{"formula": "Nb3ZrC3", "sg": "R3m", "case": "at 3 GPa", "xc": "HSE03", "theoretical energy gap [eV]": 0.0}
{"formula": "GaSeF", "sg": "R3m", "case": "at 6 GPa", "xc": "HSE06+D3", "theoretical energy gap [eV]": 3.9}
{"formula": "NbTaGe3As", "sg": "Cm", "xc": "SOGGA", "theoretical energy gap [eV]": 0.0}
{"formula": "PtPd2V", "sg": "P4/mmm", "case": "-2.4% biaxial strain in the (100) plane, other dimensions held", "xc": "HSE06 hybrid DFT", "theoretical energy gap [eV]": 0.0}
{"formula": "ScGaAlN3", "sg": "Imm2", "case": "-3% biaxial strain in the (001) plane, other dimensions held", "xc": "TASK", "theoretical energy gap [eV]": 2.4}
{"formula": "HfRb2Br6", "sg": "Fm-3m", "case": "on the lattice of Rb2HfCl6", "xc": "DD-r2SCANH", "theoretical energy gap [eV]": 5.3}
{"formula": "RuW4Ta3", "sg": "Pmm2", "xc": "GGA-PBEsol", "theoretical energy gap [eV]": 0.0}
{"formula": "ZrGeO4", "sg": "Cmmm", "case": "-1.5% biaxial strain in the (010) plane", "xc": "HSE06 hybrid DFT", "theoretical energy gap [eV]": 3.3}
{"formula": "herzenbergite (SnS)", "case": "-2.4% biaxial strain in the (010) plane", "xc": "B1WC", "theoretical energy gap [eV]": 1.5, "observed": "unstrained SnS (orthorhombic, Pnma): band gap 1.08 eV"}
{"formula": "Pb2O3", "sg": "P21/c", "case": "+1% uniaxial strain along [100]", "xc": "r2SCAN+rVV10", "theoretical energy gap [eV]": 1.4}
{"formula": "MgSrSb", "sg": "I4/mmm", "case": "at 4 GPa", "xc": "GGA-PBEsol", "theoretical energy gap [eV]": 0.0}
{"formula": "MnFe", "sg": "Pm-3m", "xc": "rSCAN", "theoretical energy gap [eV]": 0.0}
{"formula": "PtPdSn4", "sg": "P4/mmm", "xc": "HISS", "theoretical energy gap [eV]": 0.0}
{"formula": "BaAg2SiSe2S2", "sg": "Fmm2", "xc": "DSH", "theoretical energy gap [eV]": 2.2}
{"formula": "InAu3Sb2", "sg": "I4/mmm", "case": "+1.8% shear strain between [100] and [001]", "xc": "r2SCAN meta-GGA", "theoretical energy gap [eV]": 0.0}
{"formula": "AlGa3P2As2", "sg": "Pmm2", "case": "at 1 GPa", "xc": "DD-r2SCANH", "theoretical energy gap [eV]": 2.0}